| formula | symmetry | case | method | work function φ [eV] |
|---|---|---|---|---|
| orthorhombic BiGaO4 | #65 | (331) face | r2SCAN | 6.16 |
| orthorhombic europium manganite | - | (001) face | r2SCAN | 4.88 |
| tetragonal Ti3Pd5 | #123 | (112) face | r2SCAN | 4.04 |
| orthorhombic Cu7S4 | #62 | (011) face | r²SCAN+rVV10 | 5.04 |